Computed values

compound, symmetry, lab value, theory, bulk modulus B [GPa]
ordered In0.75Al0.25N, "R3m, no. 160", -, DFT-PBEsol, 147
Ti2TaAl5 intermetallic, "Pmm2, no. 25", -, PET-OMAD-S (machine-learned potential), 116
Cu3CSe, "Pmmm, no. 47", -, SevenNet-l3i5 (machine-learned potential), 91
AlB2As2P, "P3m1, no. 156", -, MACE-MPA-0 (machine-learned potential), 95
Pb3C2Ge, Imm2, -, PET-OMat-S (machine-learned potential), 60
MnFePt3Ni3 intermetallic, "Pmm2, no. 25", -, PET-OMat-S (machine-learned potential), 139
Ta2ZrCN2, "Cm, no. 8", -, SevenNet-l3i5 (machine-learned potential), 247
rubidium thallium telluride RbTlTe2, "P6_3/mmc, no. 194", -, WC, 27
RbF, Pm-3m, RbF (Fm-3m): bulk modulus = 26.2 GPa, DFT-PBE, 29
Ga3AlP3Sb, "P3m1, no. 156", -, GFN1-xTB (tight binding), 68
indium gallium antimonide InGa2Sb3, "P6_3mc, no. 186", -, SevenNet-l3i5+D3(BJ) (machine-learned potential), 38
RbLiTaNbO6, R3m, -, DFT-PBEsol, 140
NbSSe, "P-3m1, no. 164", -, PBE+D3(BJ), 54
ordered Hg0.5Zn0.5S, "P3m1, no. 156", -, PET-OMat-S (machine-learned potential), 58
ordered In0.5Ga0.5Se, "R3m, no. 160", -, PET-OMAD-S+D3(BJ) (machine-learned potential), 35
CSi5N8, "F-43m, no. 216", -, PET-OMAD-S (machine-learned potential), 313